Computed values

Q: What does r2SCAN give for the (010) surface of Ag2CuSn (space group P21/m) (9.3 Å film)?
A: The N(E) within ~0.2 eV of EF is 0.268 states/eV per atom.

Task: estimate the PBE result for the (100) surface of RuPdGe₂ (space group P2₁) (14.5 Å film).
Answer: N(E) within ~0.2 eV of EF 0.303 states/eV per atom

Q: What does LDA give for a two-dimensional (2D) nanosheet of alpha-TiCl₃ (1 layer)?
A: The N(E) within ~0.2 eV of EF is 0.691 states/eV per atom, the spin polarization ratio near the Fermi energy is 96.25 % and the highest spin magnetic moment among all atomic sites is 0.784 Bohr magnetons.

Task: estimate the LDA result for a two-dimensional (2D) nanosheet of 3R-TaSe₂ (1 layer).
Answer: N(E) within ~0.2 eV of EF 0.785 states/eV per atom